DFT results

crystal	system	method	remark	adsorption energy for molecular (undissociated) adsorption, negative if favourable [eV]
disordered RuO2 layer on Ru(0001), with 3.8 OH per nm² (a model of ruthenium's native oxide), carrying the product of O-H* + Mo(NMe2)4 → O-Mo(NMe2)3* + HNMe2	H2 adsorbed, cell footprint 1.57 nm²	optB88-vdW//r2SCAN+rVV10	not checked against measurements; its electronic state is in doubt; one patch of a glass that a learned potential made; the precursor's own reaction is doubtful	-0.23